First-principles data

RPBE against the same mixture relaxed again gives tetragonal ThNiN2 (#140) (compare: mixture) a RPBE formation energy with respect to the mixture of competing phases of 76 meV atom⁻¹.

RPBE against the same mixture relaxed again predicts that hexagonal Ta4CN3 (#194) (compare: mixture) has a RPBE formation energy with respect to the mixture of competing phases of 55 meV atom⁻¹.

RPBE against the same mixture relaxed again gives tetragonal Ta4N5 (#87) (compare: mixture) a RPBE formation energy with respect to the mixture of competing phases of 42 meV atom⁻¹.

RPBE against the same mixture relaxed again gives monoclinic AgLa6Sb5 (#12) (compare: mixture) a RPBE formation energy with respect to the mixture of competing phases of 28 meV atom⁻¹.

RPBE against the same mixture relaxed again predicts that triclinic MnSiAs2O6 (#2) (compare: mixture) has a RPBE formation energy with respect to the mixture of competing phases of 4 meV atom⁻¹.

RPBE against the same mixture relaxed again predicts that Ca3ZnO4 (I-43m) (compare: mixture) has a RPBE formation energy with respect to the mixture of competing phases of 77 meV atom⁻¹.

RPBE against the same mixture predicts that orthorhombic ordered HfGe0.5Si1.5 (#59) (compare: mixture) has a RPBE formation energy with respect to the mixture of competing phases of 24 meV atom⁻¹.

RPBE against the same mixture relaxed again predicts that cubic Ta8Ba7O24 (#221) (compare: mixture) has a RPBE formation energy with respect to the mixture of competing phases of 43 meV atom⁻¹.

RPBE against the same mixture relaxed again predicts that rhombohedral Pt2IrNi2 (#166) (compare: mixture) has a RPBE formation energy with respect to the mixture of competing phases of 56 meV atom⁻¹.

RPBE against the same mixture relaxed again gives Mn2WSi (Fm-3m) (compare: mixture) a RPBE formation energy with respect to the mixture of competing phases of 5 meV atom⁻¹.

RPBE against the same mixture relaxed again predicts that orthorhombic Co11Fe7 (#65) (compare: mixture) has a RPBE formation energy with respect to the mixture of competing phases of 36 meV atom⁻¹.

RPBE against the same mixture relaxed again gives orthorhombic Nb2CsO4 (#25) (compare: mixture) a RPBE formation energy with respect to the mixture of competing phases of 40 meV atom⁻¹.